According to r2SCAN, Hf3CN2 (Immm) has a formation energy of -1.71 eV/atom.
According to r2SCAN, Sc$_2$Pt$_3$Al$_5$ (Cmc2$_1$) has a formation energy of -1.06 eV/atom.
At the r2SCAN level, HfNiP (Pnma) shows a formation energy of -1.12 eV/atom.
At the r2SCAN level, beta-NaFeO2-type ZnGeN$_2$ shows a formation energy of -0.34 eV/atom.
According to r2SCAN, Sr$_3$Ta$_2$O$_7$ (I4/mmm) has a formation energy of -3.10 eV/atom.
At the r2SCAN level, Y2GeS (I41/amd) shows a formation energy of -1.74 eV/atom.
According to r2SCAN+rVV10, In$_2$GeS (I$\bar{4}$2d) has a formation energy of -0.33 eV/atom.
According to r2SCAN, Sc$_7$Au$_2$Te$_2$ (Imm2) has a formation energy of -0.86 eV/atom.
At the r2SCAN level, SrYSi$_4$N$_7$ (P6$_3$mc) shows a formation energy of -1.47 eV/atom.
According to r2SCAN, Ti$_{11}$O$_{18}$ (P1) has a formation energy of -3.20 eV/atom.
At the r2SCAN+rVV10 level, Ce3Th4O14 (C2/m) shows a formation energy of -4.04 eV/atom.
According to r2SCAN, SnSe$_2$ (Fd$\bar{3}$m) has a formation energy of -0.42 eV/atom. Experimentally, SnSe2 (P-3m1) has a formation enthalpy of -125 kJ/mol (298 K).